[rev-vdW-DF2] In_4 cluster on low-cristobalite SiO₂(101) with 4.9 single silanol groups per square nanometre, lowest form found, unreacted with the surface (remark: the same calculation in r2SCAN+rVV10 missed its lab check; a larger cell may hold a lower, longer shape; the flat form isn't level): per-atom dissociation energy of the supported cluster into isolated adatoms = 0.81 eV, energy released per atom on forming the adsorbed cluster from free gas-phase atoms (positive if exothermic) = 1.42 eV, ΔE of fission into supported clusters of size 2 and 2 = 1.77 eV
[r2SCAN+rVV10] wurtzite-type Al₀.₇₅Sc₀.₂₅N with gallium substituted on 16.7% of the cation sites, (0001) film at -1% biaxial strain, one quasi-random Al28Sc12Ga8N48 cell, uniform polarization reversal through the layered hexagonal structure: half the switched polarization along c = 124.7 μC/cm², mean anion shift relative to the cation sublattice = 1.185 Å, average effective charge carried by an anion during switching = -2.96 e